Simulation summary

Sn4ZnNi (I4/mcm, #140)
functional: PBE
total magnetic moment per atom: 0.0 μ_B/atom

CeLaFe4 (F-43m)
functional: PBEsol
remark: doubtful
total magnetic moment per atom: 0.9 μ_B/atom

Ca4Mn6O13 (Fmm2)
functional: r²SCAN
total magnetic moment per atom: 0.0 μ_B/atom

MnNa3KO4 (P-1, #2)
functional: PBE+U
total magnetic moment per atom: 0.3 μ_B/atom

Sr2ZrRuO6 (I4/m), -4.5% biaxial strain in the (001) plane, other dimensions held
functional: r2SCAN+rVV10
total magnetic moment per atom: 0.2 μ_B/atom

Al2NiLi (Fm-3m, #225), in the LiIrAl2 lattice
functional: optB88-vdW
total magnetic moment per atom: 0.0 μ_B/atom

Co2Mn2ZrCa (Imm2, #44)
functional: LDA
total magnetic moment per atom: 0.6 μ_B/atom

Sn2Co3Mn3 (P-4m2, #115)
functional: WC
total magnetic moment per atom: 1.5 μ_B/atom

GaCrSr2O5 (Ima2, #46)
functional: PBE+U
total magnetic moment per atom: 0.0 μ_B/atom

L12 FePt3 (Pm-3m, #221)
functional: LDA
remark: not the ground state
total magnetic moment per atom: 1.0 μ_B/atom
experimental value: FePt3 (disordered fcc, Fm-3m): saturation moment per atom = 1 μB (disordered by cold working, low temperature)

CoRu7 (Pmmm, #47), +2.4% biaxial strain parallel to (001)
functional: LDA
total magnetic moment per atom: 0.1 μ_B/atom

ZnMn2Te3 (P-3m1, #164), uniaxial strain ε = -1.5% along [0001]
functional: LDA
total magnetic moment per atom: 1.2 μ_B/atom